1. W4S2Se5Te [P3m1]: PBEsol (remark: doubtful: it includes the strain energy of another functional's geometry) enthalpy of formation -0.6 eV per atom
2. niobium chromium indium boride (NbCr2InB4) [Pmmm]: PET-OMat-S (machine-learned potential) enthalpy of formation -0.3 eV per atom